At the MACE-MPA-0 (machine-learned potential) level, Ba2Ag4HfZrO8 in P-1 shows a volume of 18.7 Å³/atom.
At the r2SCAN level, the (010) surface plane of silver indium sulfide AgInS₂ in Pna2₁, no. 33 (film thickness 8.2 Å) shows a mean distance to the nearest neighbour of 2.445 Å, a distance between the film's outermost nuclei of 7.100 Å and a shortest distance between two atoms of 2.350 Å.